Calculated properties

Calculations on C16H11BrO [Pc] with r2SCAN+rVV10 yield an effective hole mass parallel to b of 1.0 m_0 and an effective hole mass parallel to a of 8.7 m_0.